Within rVV10, a sheet of TiMoSe4 [C2/m] (N = 2 layers) is found to have a cleaving energy of 0.48 J m-2.

Within DFT-HSE06, RhPtNiGa(110) surface [F-43m] (4.2 Å thick film) (remark: doubtful: it includes the strain energy of another functional's geometry) is found to have a surface formation energy of 1.43 J m-2.

Within DFT-HSE06, Ti2PdN(11-20) surface [R-3m] (7.3 Å thick film) (remark: doubtful: it includes the strain energy of another functional's geometry) is found to have a surface formation energy of 2.12 J m-2.

Within DFT-r2SCAN, Ti5Pd(110) surface [P4/mmm] (6.1 Å thick film) is found to have a N(E) within ~0.2 eV of EF of 1.201 states/eV per atom.

SrCd2Ge2(100) surface [I4/mmm] (4.5 Å thick film) was studied in DFT-r2SCAN, where its N(E) within ~0.2 eV of EF equals 0.372 states/eV per atom.

Within optPBE-vdW, a manganese atom occupying a zirconium lattice site (12-fold site) in Zr5Te4 [I4/m] (1 of 15 replaced) is found to have a N(E) within ~0.4 eV of EF of 0.688 states/eV per atom, a spin polarisation of the electronic states near the Fermi level of -3.74 %, a total spin magnetic moment of the cell of 2.676 Bohr magnetons and a highest spin magnetic moment among all atomic sites of 3.252 Bohr magnetons.

Within DFT-PBEsol, a neutral sulfur self-interstitial in Sc3SiS2 [Immm] (simulation box of 30 atoms) is found to have a N(E) within ~0.4 eV of EF of 0.358 states/eV per atom.

Within r²SCAN+D3(BJ)+SOC, Mg5Pt2(001) surface [C2/c] (7.5 Å thick film) is found to have a work function φ of 3.92 eV.